Formula; Symmetry; Case; Functional; Remark; Result
tetragonal MnAu4Zn3; P4/mmm, No. 123; -; PBEsol; not the ground state; magnetic moment per atom 0.50 μB per atom
monoclinic Y4SeS3Te2; C2, No. 5; -; PBEsol; -; volume 29.6 Å³ per atom
TaWC2; -; (11-20) film, around 7 angstroms thick, outermost tantalum swapped out for titanium; HISS; -; "density of states within about 0.2 eV of the Fermi energy 0.148 states/eV per atom; spin polarisation near the Fermi level -0.02 %; largest atomic spin magnetic moment 0.357 Bohr magnetons"
orthorhombic MoCoGe; Pnma, No. 62; -; HSE06; -; calculated band gap Eg 0.00 eV
(100) tetragonal YScAs surface; P4/nmm, No. 129; film 4.1 angstroms in thickness; HSE06; doubtful: it includes the strain energy of another functional's geometry; surface energy γ 1.18 J/m2
orthorhombic SrLa5Ag6; Cmmm, No. 65; -; PBEsol; without LO-TO splitting; highest-frequency Γ mode without LO–TO splitting 120 cm^-1
tetragonal LaSbO2Te; I4mm, No. 107; -; HSE06; -; volume 20.1 Å³ per atom
BaZnGa; P-6m2; Si substituting for Ga, 1 in 8; HSE06; doubtful: it includes the strain energy of another functional's geometry; substitution energy E_sub -0.27 eV
monoclinic In4AsNSb2; Pm, No. 6; -; r²SCAN; -; bulk modulus K 57 GPa
(11-20) hexagonal Zr4GaPN2 surface; P-6m2, No. 187; film 5.0 angstroms in thickness; HSE06; doubtful: it includes the strain energy of another functional's geometry; surface energy γ 1.86 J/m2
monoclinic La5Ir2Zn5; C2/m, No. 12; -; PBEsol; -; minimum optical phonon frequency ω_min at the Γ point (imaginary modes negative) 44.07 cm^-1
hexagonal InGaO3; P63/mmc, No. 194; iridium atom occupying a gallium lattice site (Ir_Ga), 1/6 substitution; r²SCAN; -; largest atomic spin magnetic moment 1.072 Bohr magnetons
BaInSb; Pnma; -; HSE06; doubtful: it includes the strain energy of another functional's geometry; enthalpy of formation -0.85 eV atom⁻¹
monoclinic MgPd7Sb2As2; C2/m, No. 12; -; PBEsol; doubtful: it relaxed to a cell whose proportions differ from the given one's by over 8%; bulk modulus K 115 GPa
monoclinic Pd8AuSn2; C2/m, No. 12; -; PBEsol; -; calculated band gap Eg 0.00 eV
hexagonal Ti5CuSb3; P63/mcm, No. 193; niobium atom occupying a titanium lattice site (Nb_Ti) (8-fold site), 1/20 substitution; r2SCAN+D3(BJ)+SOC; -; density of states within about 0.4 eV of the Fermi energy 0.650 states/eV per atom